{"compound": "Sr2La2O5", "space_group": "Cmce", "method": "r²SCAN", "average Bader volume of Sr [Å³]": 17.1, "average Bader volume of La [Å³]": 17.5, "average Bader volume of O [Å³]": 14.9}
{"compound": "rhombohedral Hg3In2Se6", "space_group": "R3, rhombohedral", "method": "r2SCAN+rVV10", "average Bader volume of Hg [Å³]": 26.1, "average Bader volume of In [Å³]": 21.4, "average Bader volume of Se [Å³]": 32.7}
{"compound": "orthorhombic CaAu10Sn", "space_group": "Pmmm, orthorhombic", "method": "r²SCAN", "average Bader volume of Ca [Å³]": 14.8, "average Bader volume of Au [Å³]": 20.8, "average Bader volume of Sn [Å³]": 24.9}
{"compound": "K3NiBrF6", "space_group": "P4/mbm", "method": "r2SCAN+U", "average Bader volume of K [Å³]": 20.6, "average Bader volume of Ni [Å³]": 6.1, "average Bader volume of Br [Å³]": 39.0, "average Bader volume of F [Å³]": 16.0}
{"compound": "orthorhombic Nb5Ga2Sn", "space_group": "Fmmm, orthorhombic", "method": "r²SCAN", "average Bader volume of Nb [Å³]": 16.8, "average Bader volume of Ga [Å³]": 17.2, "average Bader volume of Sn [Å³]": 22.6}
{"compound": "orthorhombic Ra2ZnSb2", "space_group": "Ibam, orthorhombic", "method": "r2SCAN+rVV10", "average Bader volume of Ra [Å³]": 35.6, "average Bader volume of Zn [Å³]": 17.3, "average Bader volume of Sb [Å³]": 50.6}
{"compound": "tetragonal Rh2TaSi", "space_group": "I4/mmm, tetragonal", "method": "r²SCAN", "average Bader volume of Rh [Å³]": 15.6, "average Bader volume of Ta [Å³]": 12.4, "average Bader volume of Si [Å³]": 13.5}
{"compound": "YMgRh2", "space_group": "Fm-3m", "method": "r²SCAN", "average Bader volume of Y [Å³]": 13.6, "average Bader volume of Mg [Å³]": 5.7, "average Bader volume of Rh [Å³]": 25.1}
{"compound": "monoclinic SrLaCoRuO6", "space_group": "Pc, monoclinic", "method": "r2SCAN+U", "average Bader volume of Sr [Å³]": 15.4, "average Bader volume of La [Å³]": 17.6, "average Bader volume of Co [Å³]": 8.6, "average Bader volume of Ru [Å³]": 9.6, "average Bader volume of O [Å³]": 12.0}
{"compound": "hexagonal Sc3PtZn3Si2", "space_group": "P-62m, hexagonal", "method": "r²SCAN", "average Bader volume of Sc [Å³]": 11.3, "average Bader volume of Pt [Å³]": 24.9, "average Bader volume of Zn [Å³]": 14.8, "average Bader volume of Si [Å³]": 24.1}
{"compound": "CaLa3Mg4", "space_group": "Pmmm", "method": "r²SCAN", "average Bader volume of Ca [Å³]": 18.1, "average Bader volume of La [Å³]": 33.4, "average Bader volume of Mg [Å³]": 33.6}
{"compound": "tetragonal HfTiSb", "space_group": "P4/nmm, tetragonal", "method": "r²SCAN", "average Bader volume of Hf [Å³]": 17.4, "average Bader volume of Ti [Å³]": 13.5, "average Bader volume of Sb [Å³]": 29.4}
{"compound": "cubic Sc4PdAl", "space_group": "F-43m, cubic", "method": "r²SCAN", "average Bader volume of Sc [Å³]": 15.1, "average Bader volume of Pd [Å³]": 33.7, "average Bader volume of Al [Å³]": 31.1}
{"compound": "monoclinic Rb2ThTe3", "space_group": "C2/m, monoclinic", "method": "r2SCAN+rVV10", "average Bader volume of Rb [Å³]": 30.0, "average Bader volume of Th [Å³]": 24.7, "average Bader volume of Te [Å³]": 54.2}
{"compound": "monoclinic Cu3MoCl9", "space_group": "Cc, monoclinic", "method": "r2SCAN+rVV10", "average Bader volume of Cu [Å³]": 14.4, "average Bader volume of Mo [Å³]": 12.0, "average Bader volume of Cl [Å³]": 28.3}
{"compound": "monoclinic Cd2BeBr6", "space_group": "C2/c, monoclinic", "method": "r2SCAN+rVV10", "average Bader volume of Cd [Å³]": 19.3, "average Bader volume of Be [Å³]": 2.1, "average Bader volume of Br [Å³]": 37.3}
{"compound": "La2NiAu", "space_group": "Pmc21", "method": "r²SCAN", "average Bader volume of La [Å³]": 24.2, "average Bader volume of Ni [Å³]": 23.3, "average Bader volume of Au [Å³]": 29.6}
{"compound": "tetragonal YPd6Ge", "space_group": "P4/mmm, tetragonal", "method": "r²SCAN", "average Bader volume of Y [Å³]": 13.1, "average Bader volume of Pd [Å³]": 16.9, "average Bader volume of Ge [Å³]": 13.6}
{"compound": "orthorhombic BaYGa3O7", "space_group": "Cmm2, orthorhombic", "method": "r²SCAN", "average Bader volume of Ba [Å³]": 24.0, "average Bader volume of Y [Å³]": 13.3, "average Bader volume of Ga [Å³]": 8.9, "average Bader volume of O [Å³]": 15.5}
{"compound": "monoclinic Cu2GeTe3", "space_group": "Cc, monoclinic", "method": "r2SCAN+rVV10", "average Bader volume of Cu [Å³]": 16.7, "average Bader volume of Ge [Å³]": 21.4, "average Bader volume of Te [Å³]": 34.5}
{"compound": "Mg5Pd2In5", "space_group": "C2/m", "method": "r²SCAN", "average Bader volume of Mg [Å³]": 8.0, "average Bader volume of Pd [Å³]": 29.1, "average Bader volume of In [Å³]": 32.4}
{"compound": "VFe6Co", "space_group": "P4/mmm", "method": "r²SCAN", "average Bader volume of V [Å³]": 10.2, "average Bader volume of Fe [Å³]": 12.0, "average Bader volume of Co [Å³]": 12.0}
{"compound": "MgCo2Al9", "space_group": "P6/mmm", "method": "r²SCAN", "average Bader volume of Mg [Å³]": 12.9, "average Bader volume of Co [Å³]": 32.9, "average Bader volume of Al [Å³]": 13.4}
{"compound": "monoclinic Pd8Au2Ge", "space_group": "C2/m, monoclinic", "method": "r²SCAN", "average Bader volume of Pd [Å³]": 15.2, "average Bader volume of Au [Å³]": 17.5, "average Bader volume of Ge [Å³]": 12.5}